1. trigonal Cu$_3$Ni$_4$Co (P3m1), Cu-site Ag (next to 3 Co and 9 Cu), 16.7% Ag doping: TASK (remark: doubtful: differences from other cells or methods may come from unequal k-meshes, smearings or other settings) net spin moment of the cell 8.814 μB
2. tetragonal AgLaMgCa (P4mm): DFT-PBEsol density of states within about 0.4 eV of the Fermi level 0.842 states/eV per atom
3. triclinic Zn$_2$Cd$_3$BeTe$_6$ (P1), Zn-site Mn (site 1 of 2), 1/4 substitution: DD-r2SCANH computed widest gap near the Fermi level 2.236 eV, computed gap between filled and empty levels 2.236 eV, net spin moment of the cell 5 μB, largest spin moment on one atom 4.468 μB
4. V2Sn3S10 (C2/m): rVV10 bulk modulus 39 GPa
5. LiBa5Nb4O15 (R-3m), S substituting for O (site 1 of 3), 1 in 15: vdW-DF3-opt2 density of states within about 0.4 eV of the Fermi level 0.151 states/eV per atom
6. Cs2AlH4F (P4/mmm): DFT (LDA) (remark: doubtful: it includes the strain energy of another functional's geometry) energy of formation -0.96 eV/atom
7. RaI3Br (P1): DFT (r2SCAN) energy of formation -1.48 eV/atom
8. trigonal AlNbZrC (P$\bar{3}$m1): r2SCAN+rVV10+SOC density of states within about 0.2 eV of the Fermi level 0.328 states/eV per atom
9. monoclinic ordered Hf$_{0.5}$Zr$_{0.5}$SeTe (Pm): DFT (LDA) density of states within about 0.4 eV of the Fermi level 0.229 states/eV per atom
10. cubic RhMnTiGe (F$\bar{4}$3m), (110) face, thickness t = 10.5 Å: DFT-PBEsol work function 4.48 eV
11. Ta2RuPt (I4/mmm), Co substituting for Ru, 1 in 8: PET-OMat-S (machine-learned potential) substitution energy 0.46 eV
12. tetragonal Cu$_2$ZnSnS$_4$ (copper zinc tin sulphide) (I$\bar{4}$): N12-SX computed widest gap near the Fermi level 1.354 eV, computed gap between filled and empty levels 1.354 eV
13. tetragonal ordered Ta$_{0.375}$Nb$_{0.625}$ (P4/mmm), neutral Ta monovacancy (site 2 of 2), supercell of 32 atoms: HSE12s density of states within about 0.4 eV of the Fermi level 1.182 states/eV per atom
14. MoFePtNi (I-4m2): DFT-PBEsol elastic constant C12 233.0 GPa, elastic constant C13 195.8 GPa, elastic constant C33 424.8 GPa, elastic constant C44 143.4 GPa, largest spin moment on one atom 2.000 μB, Poisson's ratio (Hill average) 0.310
15. tetragonal BiPtCa$_4$O (I4mm): optB88-vdW density of states within about 0.4 eV of the Fermi level 0.330 states/eV per atom
16. monoclinic Fe$_4$Mn$_3$ (C2/m), (110) face, thickness t = 7.6 Å: MEAM (force field) surface energy 2.02 J/m2